{"formula": "VPd₆Au₂", "sg": "No. 12", "xc": "MACE-MPA-0 (machine-learned potential)", "volume per atom [Å³/atom]": 15.7}
{"formula": "HfZrPtS₃Se₃", "sg": "No. 8", "xc": "rev-vdW-DF2", "optical transition energy (median) [eV]": 2.752}
{"formula": "Ga₄Al₃As₇", "sg": "No. 146", "case": "at 4 gigapascals", "xc": "LAK", "remark": "doubtful: the result may owe much to the strain of another method's geometry", "electron band mass [m0]": 0.38}
{"formula": "ordered Ge₁.₅Si₁.₅N₄", "sg": "No. 146", "xc": "PBEsol", "ΔEf [eV/atom]": -0.65}